Computed values

We ran PBEsol on HSE06 geometries on the vacancy-vacancy pair (Va(Ge)–Va(Si)) in zinc-blende Si0.5Ge0.5 (an ordered alloy, charge -1, spin 1/2, about C1 symmetry, nucleus: Ge with 3 Si at 2.41 to 2.49 Å, 3.61 Å from the atom with the most spin) (remark: the ground state is unsure; sensitive to the k-mesh; rough, as it's sensitive to the k-mesh; the isotropic part lacks core polarization) and found that its isotropic hyperfine coupling A_iso of the ⁷³Ge nucleus is -150 MHz and its ⁷³Ge dipolar hyperfine constant T (A∥ = a_iso + 2T) is -6.03 MHz.
When N on Ge's site in diamond-cubic Ge (space group Fd-3m) (at the measured lattice, charge 0, spin 1/2, about C3v symmetry, nucleus: Ge with 4 Ge at 2.44 to 2.49 Å, 2.49 Å from the atom with the most spin, mean of 6 alike) is calculated with DD-PBE0 on HSE06 geometries (remark: probably depends on the cell's size; sensitive to the k-mesh; rough, as it's sensitive to the k-mesh; the isotropic part lacks core polarization), the isotropic hyperfine coupling A_iso of the ⁷³Ge nucleus is -8.16 MHz and the ⁷³Ge dipolar hyperfine constant T (A∥ = a_iso + 2T) is -0.57 MHz.